Ag2GeHgSSe2Te in P1
functional: PET-OMAD-S (machine-learned potential)
average volume per atom: 26.1 Å³/atom

Pb2GeSi5 in P3m1
functional: LDA
average volume per atom: 24.6 Å³/atom